optB88-vdW gives an Ir-on-Sn substitution in Sr2SnO4 (No. 138) (sublattice concentration 1/4) a total spin magnetic moment of the cell of 1.001 Bohr magnetons and a largest atomic spin magnetic moment of 0.605 Bohr magnetons.
r²SCAN gives the ZrNiAuAl(10-10) surface (No. 164) (14.7 Å thick film) a mean nearest-neighbor separation of 2.537 Å, a z_max − z_min of the slab's atomic positions of 13.51 Å and a shortest nearest-neighbor distance of 2.436 Å.
mBEEF gives the KCrS2(11-20) surface (No. 164) (5.4 Å thick film) a largest atomic spin magnetic moment of 3.208 Bohr magnetons.
r2SCAN+D3(BJ)-ATM gives the scheelite ScVO4(001) surface (7.9 Å thick film) a surface energy of 0.86 J/m².
r²SCAN gives the V4MoMn5(110) surface (No. 123) (6.0 Å thick film) (remark: doubtful) a net spin moment of 0.52 μ_B/atom.
PET-OMat-S (machine-learned potential) gives V9W2 (No. 12) an E_form of -0.03 eV atom⁻¹.
PET-OMAD-S+D3(BJ) (machine-learned potential) predicts that Bi5SbS3Te6 (Cm) has an E_form of -0.26 eV atom⁻¹.
GGA-PBEsol gives MgBeSnPbAs4 (I-4) a Debye temperature from elastic wave velocities of 250.8 K.
r²SCAN predicts that a Mg-on-Na substitution in NaHF2 (No. 58) (sublattice concentration 1/8) has a substitution energy of 1.96 eV.
r2SCAN+D3(BJ) gives Pd2Cd (No. 2) a calculated band gap E_g of 0.00 eV.
WC gives BaSr3Po4 (No. 221) a conduction-band effective mass of 0.34 mₑ.
r²SCAN gives the GaAl2As3(11-20) surface (No. 156) (8.0 Å thick film) an ionization potential of 5.51 eV.
HSE gives In2GaAl2P3Sb2 (No. 5) an E_form of -0.35 eV atom⁻¹.
r²SCAN gives a Mg-on-Sn substitution (site 1 of 3) in Sn3Si11C2 (No. 156) (sublattice concentration 1/9) a density of states within about 0.4 eV of the Fermi energy of 0.094 states/eV per atom.
PBEsol+SOC predicts that monoclinic CeNbO4 has a density of states within about 0.4 eV of the Fermi energy of 1.294 states/eV per atom, a largest atomic spin magnetic moment of 0.717 Bohr magnetons and a max. abs. orbital moment on a single atom of 0.808 Bohr magnetons.
PET-OMat-S (machine-learned potential) gives Co7Pd2Ni5 (P3m1) an E_form of 0.06 eV atom⁻¹.
DFT-LDA gives a Pb-on-S substitution in 2H-GaS (sublattice concentration 1/16) (remark: doubtful: the moment doesn't fit the electron count, so bands are partly filled on this k-mesh) a total spin magnetic moment of the cell of 0.625 Bohr magnetons and a largest atomic spin magnetic moment of 0.079 Bohr magnetons.
HSE gives a neutral Al vacancy in AlSb (No. 136) (32 atoms/cell) a calculated largest E_g near the Fermi energy of 1.015 eV and a calculated energy of the lowest unoccupied state relative to the highest occupied state of 0.000 eV. Experiment gives undoped AlSb (phase not stated) a band gap of 1.6 eV (indirect, approximate absorption edge, optical absorption).
HSE03 predicts that ZrNb2Mo2 (No. 63) has a calculated band gap E_g of 0.00 eV.
GGA-PBEsol gives Ag3AuAl4S2Te6 (No. 1) a reciprocal of the direction-averaged inverse hole effective mass of 0.228 mₑ.
r²SCAN gives a Cd-on-Cu substitution in CuSbF6 (No. 163) (sublattice concentration 1/6) (remark: doubtful: two programs disagree under PBEsol) an a-axis lattice constant of 5.193 Å.
r2SCAN+rVV10 gives Mn substituting for Ni in PtNiCu2 (I4/mmm) (1 in 8) (remark: doubtful) a density of states within about 0.4 eV of the Fermi energy of 0.937 states/eV per atom, a spin polarisation in the vicinity of the Fermi level of -16.66 %, a total spin magnetic moment of the cell of 5.836 Bohr magnetons and a largest atomic spin magnetic moment of 4.020 Bohr magnetons.
r2SCAN-L predicts that W2VSnS8 (No. 44) has a density of states within about 0.4 eV of the Fermi energy of 0.228 states/eV per atom, a spin polarisation in the vicinity of the Fermi level of 35.60 % and a largest atomic spin magnetic moment of 1.180 Bohr magnetons.
r²SCAN predicts that the Hf4AuZnN2(11-20) surface (No. 187) (8.0 Å thick film) has a density of states within about 0.2 eV of the Fermi energy of 0.511 states/eV per atom.